First-principles data

We ran r²SCAN on Cu4Pt3Pd3 (space group P2/m) (1 + 1 superlattice) and found that its N(E) within ~0.4 eV of EF is 0.788 states/eV per atom.
When AgCuCe2O2S2 (space group P2_1/m) (2 + 2 superlattice) is calculated with GGA-PBEsol, the volume per atom is 16.3 A^3/atom.
When a sheet of InGaSSe2 (two layers, parallel, Se over Se) is calculated with LAK (remark: doubtful: the smearing may have much effect on the result), the E_vac − E_CBM is 3.72 eV.
When nickel monocarbide (space group Cmcm) is calculated with r²SCAN, the D_calc is 7.204 g/cm³, the average nearest-neighbor distance is 1.684 Å, the unit-cell edge length a is 3.746 Å, the cell length b is 6.939 Å, the unit-cell parameter c is 2.508 Å and the avg. distance from C to its 2 NNs is 1.467 Å.